Calculated properties

Within PBEsol ΔSCF on r²SCAN+rVV10 geometries, a surface Mo atom (bonded to O and 10 Mo, and to C of the adsorbate; 0.9 Å below the adsorbate-free surface's top heavy atom) beside intact adsorbed 1,3-dimethylimidazol-2-ylidene on Mo(110)-(2×1) with 0.5 ML of O in threefold hollow sites (coverage 0.89 × 10¹⁴ cm⁻²) (remark: its lab check passed, but had no case like this) is found to have a Mo 3d5/2 core-level binding energy relative to E_F (calibrated against one experimental peak) of 228.06 eV and a binding energy offset of the molybdenum 3d5/2 photoemission peak from the substrate's own peak of 0.16 eV.